Within r2SCAN+U, K₂WF₆ [P4₂/mnm] is found to have a total magnetic moment per atom of 0.22 μ_B/atom.
Within r2SCAN+U, Ba₂Cu₂SbO₆ [C2/m] is found to have a total magnetic moment per atom of 0.09 μ_B/atom.
ZrFeZn2 [Cmcm] was studied in r2SCAN, where its total magnetic moment per atom equals 0.00 μ_B/atom.
CaCoCl₄ [Cmcm] was studied in r2SCAN+U+rVV10, where its total magnetic moment per atom equals 0.00 μ_B/atom.
Ce₂Pt₂Pb [P4/mbm] was studied in r2SCAN, where its total magnetic moment per atom equals 0.00 μ_B/atom.
Within r2SCAN+U, babingtonite (Ca₂Fe₂Si₅O₁₄(OH)) is found to have a total magnetic moment per atom of 0.00 μ_B/atom.
Within r2SCAN, Y₃NiSi₃ [Imm2] is found to have a total magnetic moment per atom of 0.11 μ_B/atom.
AgNiTc₂O₈ [C2/m] was studied in r2SCAN+U, where its total magnetic moment per atom equals 0.08 μ_B/atom.
Within r2SCAN+rVV10, TcI₄ [P2/c] is found to have a total magnetic moment per atom of 0.00 μ_B/atom.
Cs₂Ac₂PuO₆ [C2/m] was studied in r2SCAN, where its total magnetic moment per atom equals 0.36 μ_B/atom.
Within r2SCAN+U, Na₂MnP₂O₇ [P-1] is found to have a total magnetic moment per atom of 0.00 μ_B/atom.
Within r2SCAN, UAu₂ [P6/mmm] is found to have a total magnetic moment per atom of 0.00 μ_B/atom.
Within r2SCAN, BaLaSn2 [Cmcm] is found to have a total magnetic moment per atom of 0.00 μ_B/atom.
K₂Mn₃I₈ [C2/m] was studied in r2SCAN+U+rVV10, where its total magnetic moment per atom equals 0.00 μ_B/atom.
Within r2SCAN, YScRu₄ [F-43m] is found to have a total magnetic moment per atom of 0.10 μ_B/atom.
Within r2SCAN+U, CaV₂O₄ [C222₁] is found to have a total magnetic moment per atom of 0.00 μ_B/atom.
Within r2SCAN, Tl₂AcMnO₆ [P1] is found to have a total magnetic moment per atom of 0.00 μ_B/atom.
Within r2SCAN, Ce₂Ni₅B₄ [C2/m] is found to have a total magnetic moment per atom of 0.00 μ_B/atom.
Ba₂MnCrO₆ [C2/m] was studied in r2SCAN+U, where its total magnetic moment per atom equals 0.10 μ_B/atom.
Within r2SCAN+U+rVV10, CsRbFe2Br8 [P-1] is found to have a total magnetic moment per atom of 0.00 μ_B/atom.
Sr₂PuHfO₆ [C2/m] was studied in r2SCAN, where its total magnetic moment per atom equals 0.40 μ_B/atom.
haradaite (SrVSi₂O₇) was studied in r2SCAN+U, where its total magnetic moment per atom equals 0.00 μ_B/atom.
Cr₂Ni₉Ga [P4/mmm] was studied in r2SCAN, where its total magnetic moment per atom equals 0.29 μ_B/atom.
CoSn2Br6 [C2/c] was studied in r2SCAN+U+rVV10, where its total magnetic moment per atom equals 0.00 μ_B/atom.